compound; method; remark; harmonic free energy of adsorption at 10 Pa (200 °C) [eV]; harmonic free energy of adsorption at 10 Pa (300 °C) [eV]; harmonic free energy of adsorption at 10 Pa (400 °C) [eV]
cyclo-CH2CH2CH2CH2CHCH adsorbed on Mo(111); r2SCAN+rVV10//rev-vdW-DF2; the same calculation in rev-vdW-DF2 missed its lab check on binding energies; -0.63; -0.35; -0.07